Calculated properties

At the PBE0@PBE level, Mg<sub>5</sub>Se<sub>2</sub>Te<sub>3</sub>(100) (space group C2/m) (9.2 Å thick film) shows an ionization potential of 6.07 eV.

According to DFT-PBE, a (010)-oriented film of iron diantimonide (FeSb<sub>2</sub>) (approximately 10 Å thick, with Sn on the outermost Sb sites) has a net moment of 0.52 μB per atom.

At the DFT-r2SCAN level, a tin atom occupying an arsenic lattice site (4-fold site) in YCuAs<sub>2</sub> (space group P4/nmm) (1 in every 16 substituted) shows a density of states within about 0.4 eV of the Fermi level of 0.271 states/eV per atom.

At the PET-MAD-S 1.6 (machine-learned potential) level, Ge<sub>3</sub>Si<sub>3</sub>N<sub>8</sub> (space group Pm) shows a volume of 11.3 Å³ per atom.